DFT results

[DFT-r2SCAN] Fe3RuY2 (space group P63/mmc): theoretical electronic band gap = 0.00 eV
[DFT-r2SCAN] Nb3SnB2 (space group P63/mmc): interband ε2 at 0.5 eV = 27, interband ε2 at 0.75 eV = 41, interband ε2 at 1 eV = 26, interband ε2 at 1.25 eV = 23, interband ε2 at 1.5 eV = 26, interband ε2 at 2 eV = 19